Calculated properties

crystal, space group, system, theory, remark, smallest-magnitude principal value of the ⁶⁷Zn hyperfine tensor [MHz], intermediate-magnitude principal value of the ⁶⁷Zn hyperfine tensor [MHz], ⁶⁷Zn A-tensor principal value (largest by magnitude) [MHz]
monoclinic indium gallium zinc oxide, P2/m, "(Vac_{Ga} + Si_{Ga}) complex, Ga and Zn ordered in rows, charge -1, spin 1/2, about C1 symmetry, nucleus: Zn with 4 O at 1.91 to 2.01 Å, 2.27 Å from the atom with the most spin", hybrid DFT (HSE06), this charge is never the stable one; the isotropic part lacks core polarization, -22.4, -31.9, -34.0
wurtzite zinc monoxide, -, "(Zn_{i} + N_{O}) complex, charge +2, spin 1/2, about C1 symmetry, nucleus: Zn with 4 O at 1.92 to 2.26 Å, 1 N at 2.11 Å and 5 Zn at 2.48 to 2.65 Å, part of the defect, 2.11 Å from the atom with the most spin", hybrid DFT (HSE06), the isotropic part lacks core polarization, -18.7, -20.2, -22.2
diamond cubic elemental silicon, Fd-3m, "(Vac_{Si} + Zn_{Si}) complex, charge -1, spin 1/2, about Cs symmetry, nucleus: Zn with 6 Si at 2.72 to 2.78 Å, part of the defect, 2.78 Å from the atom with the most spin", hybrid DFT (HSE06), the isotropic part lacks core polarization, -42.1, -46.3, -48.4
α-quartz silicon(IV) oxide, P3221, "Zn_{Si}, charge -1, spin 1/2, about C2 symmetry, nucleus: Zn with 4 O at 1.84 to 1.86 Å, part of the defect, 1.84 Å from the atom with the most spin", hybrid DFT (HSE06), the isotropic part lacks core polarization, -43.8, -49.6, -99.9